DFT results

Calculations on the niobium vanadium nitride Nb7VN12 (space group Pm, no. 6) with r²SCAN yield a net magnetic moment μ of 0.00 μB/atom.
With r2SCAN+rVV10, we obtain for Sm4(HO2)(SeO3)4(OH)3·4H2O (space group P1, no. 1) (remark: 4f moments left out) a net magnetic moment μ of 0.00 μB/atom.
Calculations on Ca2HgO2(O2) (space group R-3m) with r²SCAN yield a net magnetic moment μ of 0.00 μB/atom.
With r²SCAN, we obtain for the scandium magnesium oxide Sc9Mg3O2 (space group P-3m1, no. 164) (remark: the magnetic order is undecided) a net magnetic moment μ of 0.04 μB/atom.